amorphous-phase Ga2O3, Ga atom (bonded to 4 O at 1.82 to 1.87 Å) (the higher in coupling of 2 such), pristine structure from quench run 5 by DFT-r2SCAN (remark: such values missed their lab check; a learned potential made the glass) => quadrupole coupling C_Q of ⁷¹Ga 26.0 MHz, field-gradient asymmetry η 0.30
amorphous ternary oxide containing gallium and zinc in a mole ratio of 5 to 1, Ga atom (with a share of the trapped electrons; neighbours O at 1.91, 1.91 and 1.92 Å; nearest metal Zn at 2.48 Å; 1.78 Å from the defect) at an O vacancy holding one H (charge -1; as H on metal; the missing O was bonded to 2 Ga and 2 Zn; nearest metals Zn at 1.6 Å, Ga at 1.8 Å, Ga at 2.1 Å, Zn at 2.2 Å and Ga at 3.2 Å) by HSE06 on r2SCAN geometries (remark: such values missed their lab check; a learned potential made the glass; metals trap two of the electrons) => quadrupole coupling C_Q of ⁷¹Ga -25.0 MHz, field-gradient asymmetry η 0.80
amorphous ternary oxide containing indium and gallium in a mole ratio of 1 to 5, Ga atom (neighbours O at 1.81, 1.84, 1.85 and 1.88 Å; nearest metal Ga at 2.99 Å; 2.52 Å from the defect) at interstitial H (charge +1; as a hydroxyl; nearest metals Ga at 2.3 Å, Ga at 2.5 Å, Ga at 2.7 Å, In at 2.9 Å and In at 3.1 Å) by LAK on r2SCAN geometries (remark: such values missed their lab check; a learned potential made the glass) => quadrupole coupling C_Q of ⁷¹Ga 19.7 MHz, field-gradient asymmetry η 0.47
amorphous ternary oxide containing gallium and zinc in a mole ratio of 2 to 1, Ga atom (bonded to 4 O; 3.66 Å from the defect) at an O vacancy (charge 0; the missing O was bonded to 2 Ga and 1 Zn; nearest metals Ga at 1.2 Å, Ga at 1.5 Å, Zn at 2.7 Å, Ga at 3.5 Å and Zn at 3.6 Å) by DFT-r2SCAN (remark: such values missed their lab check; a learned potential made the glass; includes a lasting rearrangement of the glass) => quadrupole coupling C_Q of ⁷¹Ga -12.6 MHz, field-gradient asymmetry η 0.42
amorphous-phase InGaZnO4, Ga atom (bonded to 4 O; to 5 O without the defect; 2.15 Å from the defect) at an O vacancy with one H 2.3 Å away (charge -1; as H on metal; the missing O was bonded to 3 In and 1 Ga; the metals nearest to the vacant site are In at 1.9 Å, In at 1.9 Å, Ga at 2.1 Å, In at 2.6 Å and Ga at 3.6 Å) by DFT-r2SCAN (remark: such values missed their lab check; a learned potential made the glass; it may ionize in a larger cell; metals trap two of the electrons, and in HSE06 such forms are almost never as stable as charge +1) => quadrupole coupling C_Q of ⁷¹Ga 20.6 MHz, field-gradient asymmetry η 0.68
In-Ga-Zn oxide (amorphous, 3:2:1 metal atomic ratio), Ga atom (bonded to 5 O; 3.68 Å from the defect) at an O vacancy (charge 0; the missing O was bonded to 2 In and 1 Ga; nearest metals In at 1.5 Å, In at 1.8 Å, Ga at 2.2 Å, In at 3.6 Å and Ga at 3.7 Å) by DFT-r2SCAN (remark: such values missed their lab check; a learned potential made the glass; the structure isn't a minimum in HSE06) => quadrupole coupling C_Q of ⁷¹Ga 17.7 MHz, field-gradient asymmetry η 0.72